Calculations on La2OsO5 (I4/m) with DFT-r2SCAN yield a m_n* parallel to the (001) plane of 21 m_0 and an electron effective mass along the c axis of 0.36 m_0.

With DFT-r2SCAN, we obtain for Li5SbS3I2 (Pnnm) an electron effective mass along the c axis of 0.39 m_0, an effective electron mass in the a direction of 0.68 m_0 and a m_e* along b of 1.5 m_0.

With r2SCAN+rVV10, we obtain for C3H7NO4 (Pna21) a m_e* along b of 2.5 m_0, an effective electron mass in the a direction of 6.2 m_0 and an electron effective mass along the c axis of 9.7 m_0.

With r2SCAN+rVV10, we obtain for C9H11N3O2 (Cc, no. 9) an electron effective mass m_e* at 15° from c of 16 m_0 and an electron mass in a direction 15° away from the perpendicular to the b–c plane of 34 m_0.

Calculations on Rb2Ce2HfS6 (C2/m, no. 12) with r2SCAN+rVV10 yield a m_e* along b of 0.94 m_0, an effective electron mass at 9° to the [101] direction of 1.3 m_0 and an electron effective mass along [10−1] of 2.6 m_0.

With r2SCAN+rVV10, we obtain for K7TaAs4 (Pmn21, no. 31) an effective electron mass in the a direction of 1.7 m_0, an electron effective mass along the c axis of 1.9 m_0 and a m_e* along b of 6.1 m_0.

With DFT-r2SCAN, we obtain for AgSbAsO6 (C2/c, no. 15) an electron mass in a direction 12° away from the perpendicular to the b–c plane of 1.6 m_0, a m_e* along b of 3.8 m_0 and an electron effective mass m_e* at 12° from c of 8.2 m_0.

With DFT-r2SCAN, we obtain for CaMgSnF6 (P312, no. 149) a m_n* parallel to the (001) plane of 0.97 m_0 and an electron effective mass along the c axis of 0.70 m_0.

With r2SCAN+rVV10, we obtain for C8H14B2F8N2 (P21/c, no. 14) a m_e* along b of 12 m_0, a m_e* at 6° from a of 18 m_0 and an effective electron mass at 6° to the ab-plane normal of 38 m_0.

Calculations on Cs2PtICl3 (Amm2, no. 38) with r2SCAN+rVV10 yield an electron effective mass along the c axis of 0.47 m_0, a m_e* along b of 0.78 m_0 and an effective electron mass in the a direction of 11 m_0.

With r2SCAN+U, we obtain for Ag3MnO4 (C2/c, no. 15) an effective electron mass at 7° to the ab-plane normal of 1.4 m_0, a m_e* along b of 1.9 m_0 and a m_e* at 7° from a of 2.5 m_0.

With r2SCAN+rVV10, we obtain for RbCuInBr6 (P1, no. 1) a m_e* along b of 7.3 m_0.